First-principles data

| compound | symmetry | case | theory | remark | result |
|---|---|---|---|---|---|
| Au2 Ga1 Mg1 (101̄2) | P6₃/mmc | MgAu termination above 2 Ga | DFT-r2SCAN | - | work function Φ 4.02 eV |
| Bi1 O6 V1 Zn2 | P1̄ | Zn on the Bi site (Zn(Bi)), in the growth environment that most promotes this defect | r²SCAN with HSE06 band edges | - | formation energy with the Fermi level at midgap 1.41 eV |
| hafnium triselenide (HfSe₃) | P2₁/m | (101̄) surface, a half-occupied layer of Se termination above Hf, a half-occupied layer of Se and Se, from the bulk band edges | DFT-HSE06 | - | E_vac − E_CBM 4.52 eV |
| As2 Ba1 Ga2 | P2₁/c | Te-on-As substitution (TeAs), site 4e, (x, y, z) = (0.24, 0.68, 0.05), μ limit with the lowest defect E_form | r²SCAN+rVV10 with HSE06 band edges | further charges may be stable | formation energy with the Fermi level at midgap 1.47 eV |